{"formula": "O vacancy plus N close to the interface between HfO2 and the (0001) face of GaN", "case": "a-HfO2/GaN(0001) Ga-face, interface 1, 0.8 Å into the a-HfO2", "xc": "r²SCAN", "remark": "one site in one model; includes a wider rearrangement of the stack; a lower structure may be missing; not checked against measurements", "E_b(N) at constant q = +2 (vs. free N atom, E_b > 0 means bound) [eV]": 3.37, "E_bind(N) (relative to the isolated atom, ε_F at the VBM of GaN, positive if exothermic) [eV]": 3.59, "N binding energy relative to the gas-phase atom (positive when bound, E_F midway between the VBM and CBM of GaN) [eV]": 5.29}
{"formula": "N-decorated As vacancy near the Al2O3 interface on the As-terminated GaAs(001) surface", "case": "interface 1 (Al2O3 on the upper As-terminated GaAs(001) face), 0.7 Å into the GaAs", "xc": "r²SCAN", "remark": "one site in one model; includes a wider rearrangement of the stack; the defect moves or rebonds away from this site; not checked against measurements", "N binding energy relative to the gas-phase atom (positive when bound, E_F midway between the VBM and CBM of GaAs) [eV]": 6.53, "nitrogen binding energy referenced to the isolated atom in the n-type limit (Fermi energy at the CBM of GaAs, positive if favorable) [eV]": 6.10}